First-principles data

Ga₂O₃ in the amorphous phase, O atom (bonded to 3 Ga; 3.23 Å from the defect) (the higher in coupling of 2 such) at interstitial H (charge -1; as a hydroxyl; nearest metals Ga at 2.4 Å, Ga at 2.6 Å, Ga at 2.6 Å, Ga at 2.7 Å and Ga at 2.8 Å) / HSE06 on r²SCAN geometries (remark: such values missed their lab check; a learned potential made the glass; metals trap two of the electrons; includes a lasting rearrangement of the glass) / ¹⁷O quadrupolar coupling constant C_Q 6.79 MHz
amorphous In-Ga-Zn-O (In:Ga:Zn = 2:1:2), O atom (bonded to 2 In and 1 Zn; 2.52 Å from the defect) at an O vacancy holding one H (charge -1; as H on metal; the missing O was bonded to 3 In and 1 Ga; nearest metals Ga at 1.8 Å, In at 2.2 Å, In at 2.4 Å, In at 2.5 Å and Ga at 3.4 Å) / HSE06 on r²SCAN geometries (remark: such values missed their lab check; a learned potential made the glass; it may ionize in a larger cell; metals trap two of the electrons, and in HSE06 such forms are almost never as stable as charge +1) / ¹⁷O quadrupolar coupling constant C_Q 4.66 MHz
amorphous Ga-Zn mixed oxide with a molar Ga-to-Zn ratio of 1:1, O atom (bonded to 1 Ga and 2 Zn; 3.57 Å from the defect) at an O vacancy holding one H (charge +1; as H on metal; the missing O was bonded to 2 Ga and 1 Zn; nearest metals Ga at 1.5 Å, Ga at 2.1 Å, Zn at 2.3 Å, Ga at 3.3 Å and Ga at 3.4 Å) / LAK on r²SCAN geometries (remark: such values missed their lab check; a learned potential made the glass) / ¹⁷O quadrupolar coupling constant C_Q 5.07 MHz
amorphous Ga-Zn mixed oxide with a molar Ga-to-Zn ratio of 1:5, O atom (bonded to 4 Zn; 3.14 Å from the defect) at interstitial H (charge +1; as a hydroxyl; nearest metals Zn at 2.3 Å, Zn at 2.4 Å, Zn at 2.4 Å, Ga at 2.6 Å and Zn at 3.1 Å) / LAK on r²SCAN geometries (remark: such values missed their lab check; a learned potential made the glass; includes a lasting rearrangement of the glass) / ¹⁷O quadrupolar coupling constant C_Q 0.97 MHz
amorphous In-Zn mixed oxide with a molar In-to-Zn ratio of 5:1, O atom (bonded to 4 In; to 3 In without the defect; 2.77 Å from the defect) at an O vacancy holding one H (charge +1; as H on metal; the missing O was bonded to 3 In; nearest metals In at 2.0 Å, In at 2.0 Å, In at 2.2 Å, Zn at 3.3 Å and In at 3.6 Å) / LAK on r²SCAN geometries (remark: such values missed their lab check; a learned potential made the glass; the sign means little, as η is near 1) / ¹⁷O quadrupolar coupling constant C_Q 2.15 MHz
amorphous Ga-Zn mixed oxide with a molar Ga-to-Zn ratio of 5:1, O atom (bonded to 2 Ga and 1 Zn at 1.85 to 1.95 Å), defect-free, melt-quenched sample 8 / r2SCAN meta-GGA (remark: such values missed their lab check; a learned potential made the glass; the sign means little, as η is near 1) / ¹⁷O quadrupolar coupling constant C_Q -3.40 MHz / asymmetry parameter η of the electric field gradient tensor 0.90
amorphous In-Ga-Zn-O (In:Ga:Zn = 10:1:1), O atom (bonded to 2 In and 1 Ga at 1.84 to 2.12 Å), defect-free, melt-quenched sample 5 / r2SCAN meta-GGA (remark: such values missed their lab check; a learned potential made the glass) / ¹⁷O quadrupolar coupling constant C_Q 5.33 MHz / asymmetry parameter η of the electric field gradient tensor 0.36
amorphous In-Ga-Zn-O (In:Ga:Zn = 3:1:1), O atom (bonded to 3 In and 1 Zn at 1.97 to 2.34 Å), defect-free, melt-quenched sample 6 / r2SCAN meta-GGA (remark: such values missed their lab check; a learned potential made the glass) / ¹⁷O quadrupolar coupling constant C_Q -1.39 MHz / asymmetry parameter η of the electric field gradient tensor 0.79
amorphous In-Ga-Zn oxide (In:Ga:Zn = 1:2:1), O atom (bonded to 1 In, 1 Ga and 1 Zn; 3.60 Å from the defect) at interstitial H (charge -1; as a hydroxyl; nearest metals In at 2.7 Å, In at 2.9 Å, Ga at 3.1 Å, Ga at 3.2 Å and In at 3.2 Å) / r2SCAN meta-GGA (remark: such values missed their lab check; a learned potential made the glass; metals trap two of the electrons, and in HSE06 such forms are almost never as stable as charge +1; includes a lasting rearrangement of the glass) / ¹⁷O quadrupolar coupling constant C_Q 5.41 MHz / asymmetry parameter η of the electric field gradient tensor 0.16
amorphous In-Ga-Zn oxide (In:Ga:Zn = 2:3:1), O atom (bonded to 1 In and 3 Ga; 2.95 Å from the defect) at an O vacancy holding two H (charge +2; as one H on metal and a hydroxyl; the missing O was bonded to 1 In, 2 Ga and 1 Zn; nearest metals Ga at 1.8 Å, Ga at 2.3 Å, In at 2.4 Å, Zn at 2.8 Å and Ga at 3.4 Å) / r2SCAN meta-GGA (remark: such values missed their lab check; a learned potential made the glass) / ¹⁷O quadrupolar coupling constant C_Q 3.00 MHz / asymmetry parameter η of the electric field gradient tensor 0.55
amorphous In-Ga mixed oxide with a molar In-to-Ga ratio of 2:1, O atom (bonded to 2 In and 2 Ga at 1.85 to 2.64 Å), defect-free, melt-quenched sample 7 / r2SCAN meta-GGA (remark: such values missed their lab check; a learned potential made the glass) / ¹⁷O quadrupolar coupling constant C_Q 3.58 MHz / asymmetry parameter η of the electric field gradient tensor 0.88
amorphous In-Ga mixed oxide with a molar In-to-Ga ratio of 1:1, O atom (bonded to 1 In and 3 Ga; 2.93 Å from the defect) at an O vacancy with one H 3.3 Å away (charge -1; as H on metal; the missing O was bonded to 1 In and 2 Ga; the metals nearest to the vacant site are In at 1.5 Å, Ga at 1.7 Å, Ga at 2.7 Å, Ga at 3.5 Å and In at 3.7 Å) / LAK on r²SCAN geometries (remark: such values missed their lab check; a learned potential made the glass; metals trap two of the electrons, and in HSE06 such forms are almost never as stable as charge +1) / ¹⁷O quadrupolar coupling constant C_Q 2.21 MHz
amorphous In-Ga-Zn-O (In:Ga:Zn = 1:3:6), O atom (bonded to 2 Ga and 1 Zn at 1.82 to 1.94 Å), defect-free, melt-quenched sample 8 / HSE06 on r²SCAN geometries (remark: such values missed their lab check; a learned potential made the glass) / ¹⁷O quadrupolar coupling constant C_Q 4.43 MHz
amorphous In-Ga mixed oxide with a molar In-to-Ga ratio of 1:2, O atom (bonded to 2 In and 1 Ga; 3.82 Å from the defect) at an O vacancy holding two H (charge 0; as two H on metals; the missing O was bonded to 2 Ga; nearest metals Ga at 1.7 Å, Ga at 1.9 Å, Ga at 2.6 Å, In at 3.4 Å and In at 3.5 Å) / LAK on r²SCAN geometries (remark: such values missed their lab check; a learned potential made the glass; includes a lasting rearrangement of the glass) / ¹⁷O quadrupolar coupling constant C_Q 4.84 MHz
amorphous In-Ga-Zn-O (In:Ga:Zn = 1:1:2), O atom (bonded to 2 In and 2 Zn; 3.68 Å from the defect) at interstitial H (charge -1; as a hydroxyl; nearest metals Zn at 2.2 Å, In at 2.4 Å, Zn at 2.4 Å, Zn at 2.7 Å and Zn at 3.0 Å) / r2SCAN meta-GGA (remark: such values missed their lab check; a learned potential made the glass; it may ionize in a larger cell; metals trap two of the electrons, and in HSE06 such forms are almost never as stable as charge +1) / ¹⁷O quadrupolar coupling constant C_Q -3.68 MHz / asymmetry parameter η of the electric field gradient tensor 0.81
amorphous Ga-Zn mixed oxide with a molar Ga-to-Zn ratio of 2:1, O atom (bonded to 1 Ga and 2 Zn; 3.78 Å from the defect) at interstitial H (charge -1; as a hydroxyl; nearest metals Ga at 2.4 Å, Zn at 2.4 Å, Zn at 2.5 Å, Ga at 3.0 Å and Ga at 3.4 Å) / LAK on r²SCAN geometries (remark: such values missed their lab check; a learned potential made the glass; metals trap two of the electrons; includes a lasting rearrangement of the glass) / ¹⁷O quadrupolar coupling constant C_Q 4.13 MHz